Crystal; System; Theory; Remark; Result
aqueous etching reaction in which HF acts with H3PO4 to split the Si–N bond of Si(NHSiH3)(NH2)2-NHSiH3 (a model cluster for Si3N4); microsolvated by 3 additional H2O, c(preassociated etchant) = 1 mol/L, associative path; r²SCAN-D4/SMD//B3LYP-D4; "this method missed its lab check; the change with temperature is unreliable; probably overstates the barrier, as another protonated group would leave first; ωB97M-V's Si-N barriers are far below those from measured etch rates"; "log10 of the Eyring rate per bond in s⁻¹ (80 °C, 1 mol/L of preassociated etchant) 7.2; log10 of the Eyring rate per bond in s⁻¹ (160 °C, 1 mol/L of preassociated etchant) 8.5"
HF-induced splitting of the Si–N bond in a water-solvated silicon nitride cluster (SiF3-NHSiF3); associative attack at 1 molar etchant, with 3 more water molecules included explicitly; LC-ωPBE-D3(BJ)/SMD//B3LYP-D4; "this method missed its lab check; the change with temperature is unreliable; ωB97M-V's Si-N barriers are far below those from measured etch rates"; log10 of the Eyring rate per bond in s⁻¹ (80 °C, 1 mol/L of etchant) 7.3
aqueous cleavage of the Si-P bond of SiH2(OH)-PH2 (a cluster model of phosphorus-doped silicon) by HF with H3O⁺; microsolvated by 3 additional H2O, c(preassociated etchant) = 1 mol/L, associative path; r²SCAN-D4/SMD//B3LYP-D4; "this method missed its lab check; the change with temperature is unreliable"; log10 of the Eyring rate per bond in s⁻¹ (80 °C, 1 mol/L of preassociated etchant) 3.9
SiON wet-etch step in which H2PO4⁻ cleaves the Si-N bond of the model cluster Si(OSiH3)3-NHSiH3 in water; associative attack at 1 molar etchant, with 3 more water molecules included explicitly; r²SCAN-D4/SMD//B3LYP-D4; "this method missed its lab check; the change with temperature is unreliable; ωB97M-V's Si-N barriers are far below those from measured etch rates"; "log10 of the Eyring rate per bond in s⁻¹ (80 °C, 1 mol/L of etchant) 2.9; log10 of the Eyring rate per bond in s⁻¹ (160 °C, 1 mol/L of etchant) 2.6"